Calculated properties

1. rhombohedral Cd3Zn2S2Se3 (R3m), substitutional Te on the S site (TeS) (next to 3 Cd and 1 Zn), 25% Te substitution: DFT-HSE06 computed widest gap near the Fermi level 0.561 eV, computed gap between filled and empty levels 0.561 eV